Calculated properties

With r²SCAN, we obtain for Zn at the Ga position in La$_{6}$AuGa (space group C2/m) (1/4 substitution) (remark: doubtful: the cells may differ in a second way, such as a distortion that only some of them made, so their differences needn't come from the stated change) a substitution energy of 0.71 eV.

Calculations on LaPtGeSi (space group P2$_{1}$/m) with r²SCAN yield a density of states within about 0.2 eV of the Fermi level of 0.333 states/eV per atom.

Calculations on neutral Pd on the In site in PtPd$_{2}$In (space group P4/mmm) (32-atom cell, chemical potentials of the pure elements) with PET-OMat-S (machine-learned potential) yield a formation energy of 1.73 eV.

With HSE, we obtain for Ge at the P position (next to 4 Al) in In$_{3}$Al$_{3}$N$_{4}$P$_{2}$ (space group P1) (1/4 substitution) (remark: doubtful) a net spin moment of the cell of 0.333 μB and a largest spin moment on one atom of 0.118 μB.

With HISS, we obtain for Mo$_{3}$Cr (space group P4/mmm) (remark: doubtful) a density of states within about 0.2 eV of the Fermi level of 0.259 states/eV per atom.

Calculations on KFeAs (space group P4/nmm) with r²SCAN yield a density of states within about 0.2 eV of the Fermi level of 0.595 states/eV per atom, a spin polarisation near the Fermi level of -6.11 % and a largest spin moment on one atom of 2.062 μB.

Calculations on H at the O position (site 3 of 4) in CaAl$_{2}$O$_{4}$ (space group P2$_{1}$/m) (x_H = 6.25%) with HSE yield a lattice constant a of 5.554 Å, a lattice constant b of 3.764 Å, a lattice constant c of 7.156 Å, a mean distance from the doped site to its 2 nearest neighbours of 1.886 Å and a change in volume per atom of 1.472 %.

With r²SCAN, we obtain for YCu$_{4}$As$_{2}$ (space group P4$_{2}$/mnm) a lattice constant a of 7.391 Å, a lattice constant c of 3.922 Å, a density of 7.642 g/cm³, a mean distance to the nearest neighbour of 2.491 Å and a shortest distance between two atoms of 2.413 Å.

Calculations on the (110) surface of rock-salt SnAs (space group Fm-3m) (16.2 Å film) with LDA (remark: doubtful: it includes the strain energy of another functional's geometry) yield a surface energy of 0.78 J/m².

With MACE-MPA-0 (machine-learned potential), we obtain for a neutral O vacancy (site 2 of 3) in K$_{2}$TaNbO$_{6}$ (space group Imm2) (30-atom cell, chemical potentials of the pure elements) a formation energy of 5.18 eV.

With GGA-PBEsol, we obtain for O substituting for F (next to 2 Ni and 1 Zn) in SrNi2ZnF8 (space group Cmmm) (1 in 32) a substitution energy of 2.04 eV.

With PBEsol+U, we obtain for hexagonal SrNiO$_{3}$ (space group P6$_{3}$/mmc) a hole mass (harmonic mean over directions) of 1.704 m_e.